First-principles data

## reaction CH3C(O)OOH + GeF2(OH)(SiH3) → CH3COOH + GeF2(OH)(OSiH3) in aqueous solution, un-ionized molecules at 1 M in pure water, without explicit solvation
DLPNO-CCSD(T)/CBS//B3LYP-D4 plus ωB97M-V/SMD solvation results
remark: checked against only a few measurements
Gibbs energy of reaction at 25 °C: -427.8 kJ/mol

## reaction HF + Ti(OH)3(OSiF3) → SiF4 + Ti(OH)4 in aqueous solution, un-ionized molecules at 1 M in pure water, without explicit solvation
ωB97M-V/SMD//B3LYP-D4 results
remark: checked against only a few measurements; the continuum hydrates HF too weakly
Gibbs energy of reaction at 25 °C: 5.2 kJ/mol
electronic energy of reaction: 15.6 kJ/mol

## the aqueous reaction H2O + Al(OH)2(AsH2)(H2O) → AsH3 + Al(OH)3(H2O), undissociated molecules at 1 mol/L in pure water, no explicit solvent
ωB97M-V/C-PCM//B3LYP-D4 results
remark: checked against only a few measurements
Gibbs energy of reaction at 25 °C: -84.5 kJ/mol

## the aqueous reaction HCl + Al(OH)2(PH2)(H2O) → PH3 + AlCl(OH)2(H2O), undissociated molecules at 1 mol/L in pure water, no explicit solvent
LC-ωPBE-D3(BJ)/SMD//B3LYP-D4 results
remark: checked against only a few measurements
Gibbs energy of reaction at 25 °C: -125.2 kJ/mol

## conversion of Ga(OH)2(OGaCl2(H2O))(H2O) into GaCl2(OOH)(H2O) and Ga(OH)3(H2O) by reaction with H2O2 in water, un-ionized molecules at 1 M in pure water, without explicit solvation
LC-ωPBE-D3(BJ)/SMD//B3LYP-D4 results
remark: checked against only a few measurements
Gibbs energy of reaction at 25 °C: 58.4 kJ/mol

## aqueous-solution reaction H2O2 + Si(OH)3(Si(SiH3)3) ⇌ H2O + Si(OH)3(OSi(SiH3)3), read left to right, un-ionized molecules at 1 M in pure water, without explicit solvation
PBE0-D3(BJ)/SMD//B3LYP-D4 results
remark: checked against only a few measurements
Gibbs energy of reaction at 25 °C: -482.0 kJ/mol

## forward reaction of the aqueous equilibrium Si(OH)3(OC(O)(CH3)) + HF ⇌ CH3COOH + SiF(OH)3, un-ionized molecules at 1 M in pure water, without explicit solvation
DLPNO-CCSD(T)/CBS//B3LYP-D4 plus ωB97M-V/SMD solvation results
remark: checked against only a few measurements; the continuum hydrates HF too weakly
Gibbs energy of reaction at 25 °C: -57.7 kJ/mol

## reaction CH3C(O)OOH + GeH2F(SiH3) → CH3COOH + GeH2F(OSiH3) in aqueous solution, un-ionized molecules at 1 M in pure water, without explicit solvation
ωB97M-V/C-PCM//B3LYP-D4 results
remark: checked against only a few measurements
Gibbs energy of reaction at 25 °C: -445.5 kJ/mol

## forward reaction of the aqueous equilibrium Si(NH2)3(OSi(OH)3) + H2O ⇌ Si(OH)(NH2)3 + Si(OH)4, un-ionized molecules at 1 M in pure water, without explicit solvation
LC-ωPBE-D3(BJ)/SMD//B3LYP-D4 results
remark: checked against only a few measurements
Gibbs energy of reaction at 25 °C: 9.6 kJ/mol

## conversion of In(OH)2(NHInCl2(H2O))(H2O) into In(OH)2(NH2)(H2O) and InCl3(H2O) by reaction with HCl in water, un-ionized molecules at 1 M in pure water, without explicit solvation
PBE0-D3(BJ)/SMD//B3LYP-D4 results
remark: checked against only a few measurements
Gibbs energy of reaction at 25 °C: -68.2 kJ/mol

## aqueous reaction HOOCCOOH + Zr(OH)3(OZr(OH)3) → Zr(OH)3(OC(O)(C(O)(OH))) + Zr(OH)4, un-ionized molecules at 1 M in pure water, without explicit solvation
ωB97M-V/C-PCM//B3LYP-D4 results
remark: checked against only a few measurements
Gibbs energy of reaction at 25 °C: 7.8 kJ/mol

## aqueous reaction SiF3(C≡CH) + H2O → C2H2 + SiF3(OH), un-ionized molecules at 1 M in pure water, without explicit solvation
PBE0-D3(BJ)/SMD//B3LYP-D4 results
remark: checked against only a few measurements
Gibbs energy of reaction at 25 °C: -67.5 kJ/mol